Calculated properties

formula & space group & system & functional & remark & highest-frequency Γ mode without LO–TO splitting [cm⁻¹] \\
\hline
Al3BP3Sb & P3m1 & at 2 GPa & PET-OMat-S (machine-learned potential) & without LO-TO splitting & 582 \\
ordered Rb$_{0.5}$K$_{2.5}$P & P3m1, #156 & (0001) in-plane biaxial strain of +1.5% & DFT-PBEsol & without LO-TO splitting & 172 \\
ordered Mg$_{0.4}$Hg$_{0.2}$Cd$_{0.4}$S & I$\bar{4}$m2, #119 & under an applied pressure of 1.5 GPa & DFT-PBEsol & without LO-TO splitting & 368 \\
In$_4$GeSb$_2$S & I$\bar{4}$2m, #121 & - & PET-MAD-S 1.6+D3(BJ) (machine-learned potential) & without LO-TO splitting & 223 \\
Ba-Ca-Ag compound BaCa$_2$Ag & P4/mmm, #123 & - & MACE-MPA-0 (machine-learned potential) & without LO-TO splitting & 148 \\
Ta-Pt compound Ta$_5$Pt & Cmmm, #65 & lattice fixed to that of V$_5$Pt & PET-OMat-S (machine-learned potential) & without LO-TO splitting & 274 \\
TlBa$_2$SbO$_6$ & I4/m, #87 & - & DFT-r2SCAN & without LO-TO splitting & 702 \\
Lu2NiZnSi2 & Pmm2 & - & DFT-PBEsol & doubtful: it relaxed to a cell whose proportions differ from the given one's by over 8%; without LO-TO splitting & 371 \\
MnGa & Pm-3m & - & DFT-r2SCAN & without LO-TO splitting & 210 \\
Li3Sb & Fm-3m & +1.2% shear strain between [110] and [001] & SevenNet-0 (machine-learned potential) & without LO-TO splitting & 298 \\
ordered Hg$_{0.5}$Zn$_{0.5}$Se$_{0.5}$Te$_{0.5}$ & P3m1, #156 & - & Stillinger-Weber (force field) & without LO-TO splitting & 308 \\
Sb$_3$Se$_2$ & R$\bar{3}$m, #166 & (0001) in-plane biaxial strain of -2.4% & GAM & without LO-TO splitting & 193 \\
Co-Ni compound CoNi$_5$ & P4/mmm, #123 & +1.6% [110] uniaxial strain & MEAM (force field) & without LO-TO splitting & 318 \\
W-Mn-Pt compound WMn$_2$Pt & P4/mmm, #123 & +1.6% strain along [110], no Poisson relaxation & PET-OMat-S (machine-learned potential) & without LO-TO splitting & 238 \\
Al2PSb & Pmc21 & -1.2% uniaxial strain along [001] & DFT-r2SCAN & without LO-TO splitting & 428 \\
Pt-Au compound Pt$_5$Au & P4/mmm, #123 & (001) in-plane biaxial strain of +1.2% & DFT-PBEsol & without LO-TO splitting & 190 \\
Ni-Cu-Al compound Ni$_2$CuAl$_3$ & Cmmm, #65 & - & HSE12s & without LO-TO splitting & 338 \\
B2 GaCo & Pm$\bar{3}$m, #221 & - & MACE-MPA-0 (machine-learned potential) & without LO-TO splitting & 208 \\
In$_2$RbClBr$_2$ & I4/mmm, #139 & - & DFT-r2SCAN & without LO-TO splitting & 119 \\
RuB & P-6m2 & - & CHGNet 0.3.0 (machine-learned potential) & without LO-TO splitting & 317 \\
titanium sulfide (TiS$_2$) & P4$_2$/mnm, #136 & under an applied pressure of 4 GPa & PET-MAD-S 1.6 (machine-learned potential) & without LO-TO splitting & 424 \\
magnesium zinc telluride (Mg$_5$ZnTe$_6$) & P$\bar{3}$1m, #162 & +2% strain along [0001], no Poisson relaxation & SG4 & without LO-TO splitting & 280 \\
ordered Mg$_{0.5}$Zn$_{0.5}$O & I4$_1$/amd, #141 & - & DFT-r2SCAN & without LO-TO splitting & 511 \\
strontium gold arsenide (SrAuAs) & P6$_3$/mmc, #194 & - & DFT-PBEsol & doubtful: differences from other cells or methods may come from unequal k-meshes, smearings or other settings; without LO-TO splitting & 170 \\
Pd-Al compound Pd$_3$Al & Pm$\bar{3}$m, #221 & lattice fixed to that of Pd$_3$In & DFT-PBEsol & without LO-TO splitting & 187 \\
Al$_2$GaBP$_4$ & R3m, #160 & (0001) in-plane biaxial strain of -2.4% & DFT-r2SCAN & without LO-TO splitting & 726 \\
PtZnC4N4 & P42/mcm & - & DFT-r2SCAN & without LO-TO splitting & 2292 \\
Zn$_4$CaSe$_4$Te & Imm2, #44 & shear strain of +3% between the [100] and [010] directions & DFT-PBEsol & without LO-TO splitting & 273 \\
W-Mo compound W$_4$Mo$_3$ & R$\bar{3}$m, #166 & - & MACE-MPA-0 (machine-learned potential) & without LO-TO splitting & 232 \\
Ba-Sr-Pd-Ag compound BaSrPdAg & Amm2, #38 & +2% (001) biaxial strain, out-of-plane dimension fixed & PET-OMat-S (machine-learned potential) & without LO-TO splitting & 112 \\
hexagonal ZrO & - & shear strain of +5.4% between the [0001] and [1$\bar{1}$00] directions & DFT-r2SCAN & without LO-TO splitting & 542 \\
ordered NaLaS$_{0.5}$Se$_{1.5}$ & P3m1, #156 & - & SevenNet-0+D3(BJ) (machine-learned potential) & without LO-TO splitting & 226 \\